formula & symmetry & method & second-order elastic constant C$_{24}$ [GPa] & second-order elastic constant C$_{25}$ [GPa] & second-order elastic constant C$_{26}$ [GPa] & second-order elastic constant C$_{34}$ [GPa] & second-order elastic constant C$_{35}$ [GPa] & second-order elastic constant C$_{36}$ [GPa] \\
\hline
C$_{11}$H$_{16}$N$_2$O$_6$Zn & P1, no. 1 & r²SCAN+rVV10 & 5.2 & 3.3 & 7.7 & 18.2 & 20.9 & 5.3 \\